Calculated properties

Formula  Symmetry  System  Functional  Work function [eV]
SrCu2As2  P4/nmm  (100) surface, 6.4 Å film  HSE06  4.25